Calculated properties

MgHfO$_{3}$ (magnesium hafnate) in R$\bar{3}$
functional: PBE
magnetization M: 0.00 Bohr magnetons per atom

SrBeF4 in I41/amd
functional: r2SCAN
ρ$_{calc}$: 3.48 g cm⁻³
energy relative to competing phases: 21 meV per atom
energy of cohesion: 5.42 eV per atom

RbNaV$_{2}$O$_{6}$ in P$\bar{4}$
functional: r2SCAN
magnetization M: 0.00 Bohr magnetons per atom

theta-TaN in P-6m2
functional: PBE
ρ$_{calc}$: 14.82 g cm⁻³
energy relative to competing phases: 31 meV per atom
energy of cohesion: 7.84 eV per atom
density of states at the Fermi energy: 0.03 per eV per atom
measured: TaN (hexagonal, P-62m): density 14.1 g/cm³ (directly measured, not X-ray density), cohesive energy 7.8 eV per atom (atomization enthalpy at 298 K, thermochemical cycle)

LaMnO$_{3}$ (lanthanum manganite) in P2$_{1}$/c
functional: r²SCAN+U
ρ$_{calc}$: 6.59 g cm⁻³
energy relative to competing phases: -36 meV per atom
measured: LaMnO3 (distorted perovskite, pseudocubic): density 6.89 g/cm³ (calculated from crystal structure)

IrAu$_{3}$Zn$_{5}$ in I4mm
functional: r2SCAN
ΔH$_{f}$: -0.22 eV per atom

EuTl in Pm$\bar{3}$m
functional: r2SCAN
incompressibility: 37 GPa

Sb (antimony) in P4$_{1}$32
functional: PBE
ρ$_{calc}$: 6.58 g cm⁻³
energy relative to competing phases: 259 meV per atom
energy of cohesion: 2.44 eV per atom
density of states at the Fermi energy: 0.55 per eV per atom
measured: Sb (R-3m): cohesive energy 262 kJ/mol (atomisation energy); Sb (rhombohedral, R-3m): density 6.7 g/cm³ (293 K)